DFT results

crystal  symmetry  method  result
AgScCr<sub>2</sub>O<sub>8</sub>·2H<sub>2</sub>O  No. 2  r2SCAN  per-atom electron population of the occupied O(2p) states 4.8; DOS-weighted average of E − E<sub>VBM</sub> over occupied O 2p states -3.53 eV; per-atom electron population of the occupied H(1s) states 0.3; DOS-weighted average of E − E<sub>VBM</sub> over occupied H 1s states -8.26 eV
C<sub>17</sub>H<sub>14</sub>CuN<sub>3</sub>S  No. 2  r2SCAN+rVV10  per-atom electron population of the occupied C(2p) states 2.7; DOS-weighted average of E − E<sub>VBM</sub> over occupied C 2p states -5.82 eV; per-atom electron population of the occupied S(3p) states 4.3; DOS-weighted average of E − E<sub>VBM</sub> over occupied S 3p states -3.90 eV
K<sub>4</sub>YU<sub>3</sub>S<sub>8</sub>  No. 166  r2SCAN+rVV10  per-atom electron population of the occupied S(3p) states 4.8; occupied S 3p band center relative to the Fermi level -3.96 eV
Ca2NbN3  Cmc21  r2SCAN  per-atom electron population of the occupied Nb(4d) states 3.2; DOS-weighted average of E − E<sub>VBM</sub> over occupied Nb 4d states -2.61 eV; per-atom electron population of the occupied N(2p) states 4.4; DOS-weighted average of E − E<sub>VBM</sub> over occupied N 2p states -1.49 eV
EuRuRhGe<sub>2</sub>  No. 119  r2SCAN  per-atom electron population of the occupied Eu(5d) states 1.7; occupied Eu 5d band center relative to the Fermi level -3.42 eV; per-atom electron population of the occupied Eu(4f) states 6.8; occupied Eu 4f band center relative to the Fermi level -0.37 eV; per-atom electron population of the occupied Ru(4d) states 7.5; occupied Ru 4d band center relative to the Fermi level -2.26 eV
Y<sub>8</sub>Cu  No. 189  r2SCAN  per-atom electron population of the occupied Y(4d) states 2.1; occupied Y 4d band center relative to the Fermi level -0.91 eV; per-atom electron population of the occupied Cu(3d) states 9.7; occupied Cu 3d band center relative to the Fermi level -3.23 eV
NiTi<sub>3</sub>Sb<sub>2</sub>(PO<sub>4</sub>)<sub>6</sub>  No. 146  r2SCAN+U  per-atom electron population of the occupied Ni(3d) states 8.2; DOS-weighted average of E − E<sub>VBM</sub> over occupied Ni 3d states -4.39 eV; per-atom electron population of the occupied Ti(3d) states 2.0; DOS-weighted average of E − E<sub>VBM</sub> over occupied Ti 3d states -4.45 eV; per-atom electron population of the occupied Sb(5s) states 1.7; DOS-weighted average of E − E<sub>VBM</sub> over occupied Sb 5s states -8.82 eV
La<sub>2</sub>Ni<sub>4</sub>In<sub>3</sub>  No. 64  r2SCAN  per-atom electron population of the occupied La(5d) states 2.4; occupied La 5d band center relative to the Fermi level -2.56 eV; per-atom electron population of the occupied La(4f) states 0.2; occupied La 4f band center relative to the Fermi level -1.69 eV; per-atom electron population of the occupied Ni(3d) states 8.9; occupied Ni 3d band center relative to the Fermi level -1.81 eV
Sr<sub>3</sub>Mg<sub>2</sub>Zn<sub>2</sub>  No. 57  r2SCAN  per-atom electron population of the occupied Zn(3d) states 10; occupied Zn 3d band center relative to the Fermi level -7.20 eV
Sc<sub>4</sub>SiN<sub>2</sub>S  No. 187  r2SCAN  per-atom electron population of the occupied S(3p) states 4.8; occupied S 3p band center relative to the Fermi level -4.85 eV
Na<sub>2</sub>Pd<sub>3</sub>O<sub>4</sub>  No. 71  r2SCAN  per-atom electron population of the occupied Pd(4d) states 8.6; DOS-weighted average of E − E<sub>VBM</sub> over occupied Pd 4d states -3.04 eV; per-atom electron population of the occupied O(2p) states 5.0; DOS-weighted average of E − E<sub>VBM</sub> over occupied O 2p states -4.76 eV
La<sub>2</sub>Ir<sub>3</sub>AgAs<sub>4</sub>  No. 115  r2SCAN  per-atom electron population of the occupied La(5d) states 2.2; occupied La 5d band center relative to the Fermi level -2.90 eV; per-atom electron population of the occupied La(4f) states 0.2; occupied La 4f band center relative to the Fermi level -1.82 eV; per-atom electron population of the occupied Ir(5d) states 8.0; occupied Ir 5d band center relative to the Fermi level -2.99 eV
LaY<sub>3</sub>Ga<sub>2</sub>  No. 26  r2SCAN  per-atom electron population of the occupied Ga(4s) states 1.2; occupied Ga 4s band center relative to the Fermi level -6.04 eV; per-atom electron population of the occupied Ga(4p) states 2.6; occupied Ga 4p band center relative to the Fermi level -1.39 eV
Cr(SO<sub>4</sub>)<sub>2</sub>Br  No. 12  r2SCAN+U+rVV10  per-atom electron population of the occupied O(2p) states 4.8; occupied O 2p band center relative to the Fermi level -3.62 eV
Hf<sub>2</sub>RhGa<sub>3</sub>  No. 8  r2SCAN  per-atom electron population of the occupied Ga(4p) states 2.3; occupied Ga 4p band center relative to the Fermi level -3.54 eV
C<sub>15</sub>H<sub>21</sub>BrO<sub>2</sub>  No. 4  r2SCAN+rVV10  per-atom electron population of the occupied C(2p) states 2.9; DOS-weighted average of E − E<sub>VBM</sub> over occupied C 2p states -4.31 eV; per-atom electron population of the occupied H(1s) states 0.7; DOS-weighted average of E − E<sub>VBM</sub> over occupied H 1s states -4.77 eV; per-atom electron population of the occupied O(2p) states 4.7; DOS-weighted average of E − E<sub>VBM</sub> over occupied O 2p states -3.58 eV
CaZn<sub>5</sub>  No. 191  r2SCAN  per-atom electron population of the occupied Zn(3d) states 10; occupied Zn 3d band center relative to the Fermi level -7.66 eV
Tl<sub>3</sub>Pb<sub>2</sub>NpSe<sub>6</sub>  No. 12  r2SCAN+rVV10  per-atom electron population of the occupied Tl(6s) states 1.9; DOS-weighted average of E − E<sub>VBM</sub> over occupied Tl 6s states -4.27 eV; per-atom electron population of the occupied Tl(6p) states 1.0; per-atom electron population of the occupied Pb(6s) states 1.9; DOS-weighted average of E − E<sub>VBM</sub> over occupied Pb 6s states -6.88 eV; per-atom electron population of the occupied Pb(6p) states 1.6
SrCu2GaAl2  Cmcm  r2SCAN  per-atom electron population of the occupied Cu(3d) states 9.7; occupied Cu 3d band center relative to the Fermi level -3.79 eV; per-atom electron population of the occupied Ga(4s) states 1.1; occupied Ga 4s band center relative to the Fermi level -7.14 eV; per-atom electron population of the occupied Ga(4p) states 2.7; occupied Ga 4p band center relative to the Fermi level -3.44 eV
La2Sb  I4/mmm  r2SCAN+rVV10  per-atom electron population of the occupied La(5d) states 2.3; occupied La 5d band center relative to the Fermi level -1.61 eV; per-atom electron population of the occupied La(4f) states 0.1; occupied La 4f band center relative to the Fermi level -1.36 eV; per-atom electron population of the occupied Sb(5s) states 1.5; occupied Sb 5s band center relative to the Fermi level -9.31 eV
YInO<sub>3</sub> (yttrium indate)  No. 194  r2SCAN  per-atom electron population of the occupied Y(4d) states 1.1; DOS-weighted average of E − E<sub>VBM</sub> over occupied Y 4d states -2.07 eV; per-atom electron population of the occupied In(5s) states 0.6; DOS-weighted average of E − E<sub>VBM</sub> over occupied In 5s states -4.60 eV; per-atom electron population of the occupied In(5p) states 0.8; DOS-weighted average of E − E<sub>VBM</sub> over occupied In 5p states -2.78 eV
Gd2ThP3  Immm  r2SCAN  per-atom electron population of the occupied P(3p) states 3.8; occupied P 3p band center relative to the Fermi level -2.88 eV
CsCuSc2S4  Cmcm  r2SCAN  per-atom electron population of the occupied Cs(5p) states 6.0; DOS-weighted average of E − E<sub>VBM</sub> over occupied Cs 5p states -8.14 eV; per-atom electron population of the occupied Cu(3d) states 9.7; DOS-weighted average of E − E<sub>VBM</sub> over occupied Cu 3d states -2.13 eV; per-atom electron population of the occupied Sc(3d) states 1.6; per-atom electron population of the occupied S(3p) states 4.9
MnHP<sub>2</sub>O<sub>7</sub> (manganese(III) hydrogen diphosphate)  No. 14  r2SCAN+U  per-atom electron population of the occupied Mn(3d) states 4.8; DOS-weighted average of E − E<sub>VBM</sub> over occupied Mn 3d states -3.26 eV; per-atom electron population of the occupied H(1s) states 0.4; DOS-weighted average of E − E<sub>VBM</sub> over occupied H 1s states -7.97 eV; per-atom electron population of the occupied P(3p) states 1.1; DOS-weighted average of E − E<sub>VBM</sub> over occupied P 3p states -5.79 eV